First-principles data

When zinc substituting for gold (Zn_Au) in TaFe₄Au (F4̄3m, no. 216) (on 1 of 4 sublattice sites) is calculated with DFT (r2SCAN), the a is 6.827 Å, the mean dopant–neighbour distance over the 16 closest atoms is 2.836 Å and the ΔV/V (per-atom volumes) is -1.109 %.

When NbV₃O₁₀ (Pm, no. 6) is calculated with hybrid DFT (HSE06), the a is 4.325 Å, the b lattice parameter is 3.616 Å, the lattice parameter c is 11.77 Å and the lattice angle β of the conventional cell is 90.51 °.

We ran DFT (r2SCAN) on Co substituting for Ni (site 2 of 3) in Y2Ni4ZnAs3 (C222) (1 in 12) and found that its a is 5.623 Å, its b lattice parameter is 5.615 Å, its lattice parameter c is 9.854 Å, its mean dopant–neighbour distance over the 4 closest atoms is 2.386 Å and its ΔV/V (per-atom volumes) is 0.072 %.

When lithium substituting for niobium (Li_Nb) in wolframite-type ScNbO₄ (P2/c, no. 13) (on 1 of 4 sublattice sites) is calculated with hybrid DFT (HSE06), the a is 4.801 Å, the b lattice parameter is 5.779 Å, the lattice parameter c is 5.164 Å, the mean dopant–neighbour distance over the 6 closest atoms is 2.172 Å and the ΔV/V (per-atom volumes) is 2.942 %.

We ran DFT (r2SCAN) on Mg₅In₂Sn₂ (C2/m, no. 12) and found that its a is 15.83 Å, its b lattice parameter is 4.502 Å, its lattice parameter c is 6.186 Å, its density is 4.502 g/cm³, its mean NN distance is 3.035 Å and its lattice angle β of the conventional cell is 99.88 °.

We ran DFT (r2SCAN) on MgYAu₂ (P4/mmm, no. 123) and found that its a is 3.431 Å and its lattice parameter c is 6.900 Å.

We ran DFT (r2SCAN) on Sn₂Ge₅ (Cm, no. 8) and found that its a is 7.286 Å, its b lattice parameter is 12.62 Å and its lattice parameter c is 24.16 Å.

We ran DFT (r2SCAN) on CoCu5 (Pm) and found that its a is 2.468 Å, its b lattice parameter is 4.183 Å, its lattice parameter c is 6.748 Å, its density is 9.131 g/cm³, its mean NN distance is 2.468 Å and its mean Co–neighbor distance (12 nearest neighbors) is 2.526 Å.

When Ca₄AuBi₃ (P4/mmm, no. 123) is calculated with DFT (r2SCAN), the a is 5.317 Å and the lattice parameter c is 8.222 Å.

When HfCoGe (P6̄2c, no. 190) is calculated with DFT-PBEsol, the a is 6.633 Å and the lattice parameter c is 6.922 Å.

We ran DFT-PBEsol on copper substituting for gold (Cu_Au) (8-fold site) in Y₃MnAu₅ (R3̄, no. 148) (on 1 of 20 sublattice sites) and found that its a is 8.410 Å, its lattice parameter c is 17.87 Å, its mean dopant–neighbour distance over the 2 closest atoms is 2.691 Å and its ΔV/V (per-atom volumes) is -0.383 %.

We ran DFT (r2SCAN) on La₂Ir (P3̄m1, no. 164) and found that its a is 4.249 Å and its lattice parameter c is 6.832 Å.